First-principles data

Compound	Symmetry	Case	Method	Remark	Result
BaV3O8	P21/m	-	r2SCAN+U	-	volume 13.5 Å³ per atom
CaBi2O4	C2/m	Mn-for-Ca substitution	r2SCAN with HSE06 band edges	further charges may be stable	transition level above valence band (+2/+1) 1.83 eV; transition level below conduction band (+2/+1) 1.08 eV; transition level above valence band (+1/0) 1.94 eV; transition level below conduction band (+1/0) 0.97 eV
CsZn2HP2O8	Cmce	(111) surface, ending in half a plane of Cs over 2 O, from the bulk band edges	r2SCAN meta-GGA	-	electron affinity 1.79 eV
α-beryllium oxide	-	interstitial H next to a F-for-O substitution	r2SCAN meta-GGA	some electrons of F_O–H_i(-4) may be the host's own; F_O–H_i(-4) may not be converged	metastable transition level above valence band (-3/-4) 7.97 eV